- TiSi2 (Fddd), C54 structure, axes b < a < c, in tension along [001], other stresses relaxed: r2SCAN (remark: not checked against measurements; in r2SCAN an instability sets in before the peak) engineering tensile strain at the peak stress 22.5 %
- the intermediate in the aqueous oxidation of the Ge-H bond of Ge(GeH3)(OH)2-H (a cluster model of germanium) by HO2⁻, 3 further explicit waters, etchant at 1 mol/L, multistep oxidation; at this point: adduct: B3LYP-D4/C-PCM Ge-H distance (bond to the leaving group) 1.547 Å